formula & symmetry & system & functional & remark & result \\
\hline
MoSeS (molybdenum sulfide selenide) & C2/m, monoclinic & - & PBE+D3(BJ) & - & hole mass (harmonic mean over directions) 0.834 m_e \\
In6TeSSe4 & Cm & sheet, 1 layer & DFT-LDA & - & hole mass (harmonic mean over directions) 0.293 m_e \\
SnZnSSe & R3m, rhombohedral & - & MS2 & - & hole mass (harmonic mean over directions) 0.422 m_e \\
magnesium titanium tin oxide MgTiSnO$_5$ & Cmc2$_1$, orthorhombic & - & DFT (PBE) & - & hole mass (harmonic mean over directions) 1.391 m_e \\
AgAlCl$_4$ (silver tetrachloroaluminate) & C2/m, monoclinic & - & DFT-LDA & - & hole mass (harmonic mean over directions) 2.801 m_e \\
Li$_2$BrCl & P4/mmm, tetragonal & - & DFT-LDA & - & hole mass (harmonic mean over directions) 1.009 m_e; shear modulus (Hill average) 23.89 GPa; Young's modulus (Hill average) 58.83 GPa; energy of mixing from LiCl and LiBr in the Fm-3m structure 16.60 meV/atom; Poisson's ratio (Hill average) 0.231; longitudinal speed of sound in a polycrystal 4.679 km/s \\
NaBiSSe & R3m, rhombohedral & - & AM05 & doubtful & hole mass (harmonic mean over directions) 0.798 m_e \\
Cs$_2$SnCl$_2$I$_4$ & I4/mmm, tetragonal & - & DFT (PBEsol) & doubtful & hole mass (harmonic mean over directions) 0.703 m_e \\
scandium aluminum nitride Sc$_2$AlN$_3$ & C2/m, monoclinic & - & DFT (r2SCAN) & - & hole mass (harmonic mean over directions) 0.414 m_e \\
magnesium cadmium mercury telluride Mg$_2$Cd$_3$HgTe$_6$ & C2, monoclinic & - & DFT (PBEsol) & - & hole mass (harmonic mean over directions) 0.202 m_e; energy of mixing from MgHg2Te3 and MgCd2Te3 in the I-4m2 structure 1.159 meV/atom \\
Hf$_2$SSe$_3$ & Pm, monoclinic & - & DFT-LDA & - & hole mass (harmonic mean over directions) 0.237 m_e \\
indium gallium aluminum arsenide In$_3$GaAl$_2$As$_6$ & Pm, monoclinic & - & DFT (r2SCAN) & - & hole mass (harmonic mean over directions) 0.136 m_e; energy of mixing from In2AlAs3 and Ga2AlAs3 in the Pm structure 13.91 meV/atom \\
cadmium indium aluminum oxide Cd$_2$In$_3$AlO$_8$ & R$\bar{3}$m, rhombohedral & - & DFT (PBEsol) & doubtful & hole mass (harmonic mean over directions) 1.569 m_e \\
Cs$_2$BrI & P4/mmm, tetragonal & - & DFT (PBEsol) & doubtful & hole mass (harmonic mean over directions) 1.096 m_e \\
BN (boron nitride) & Fmm2, orthorhombic & isolated sheet, 4-layer slab & non-SCC DFTB+LJ (tight binding) & - & hole mass (harmonic mean over directions) 0.652 m_e \\
Sb$_4$S$_3$Se$_3$ & P2/m, monoclinic & isolated sheet, 1L & PBE+D3(BJ) & doubtful & hole mass (harmonic mean over directions) 0.920 m_e \\
Pb$_2$SnSiO$_6$ & R$\bar{3}$, rhombohedral & - & DFT (PBEsol) & - & hole mass (harmonic mean over directions) 0.687 m_e; energy of mixing from PbSnO3 and PbSiO3 in the R3c structure -16.43 meV/atom \\
hafnium nickel lead silicide Hf$_4$Ni$_4$Pb$_3$Si & P$\bar{4}$3m, cubic & - & DFT (PBEsol) & - & hole mass (harmonic mean over directions) 0.545 m_e; highest zone-centre vibration of the computed cell 285.1 cm⁻¹; energy of mixing from HfNiSi and HfNiPb in the F-43m structure 30.32 meV/atom \\
Sn3ZnO4 & Pmm2 & sheet, 1 layer & r²SCAN+D3(BJ) & - & hole mass (harmonic mean over directions) 4.986 m_e \\
SnGeSi4 & Imm2 & - & DFT (r2SCAN) & - & hole mass (harmonic mean over directions) 0.158 m_e \\
CdAl$_2$Se$_4$ (cadmium aluminum selenide) & C2, monoclinic & - & mBJ & doubtful & hole mass (harmonic mean over directions) 2.281 m_e \\
half-Heusler TiNiSi & - & - & DFT (PBEsol) & - & hole mass (harmonic mean over directions) 1.120 m_e \\
Se$_2$S & C2, monoclinic & - & PBE+D3(BJ) & doubtful & hole mass (harmonic mean over directions) 0.394 m_e \\
HfTiN$_2$Cl$_2$ & P2$_1$/m, monoclinic & - & LDA+U & doubtful & hole mass (harmonic mean over directions) 0.467 m_e \\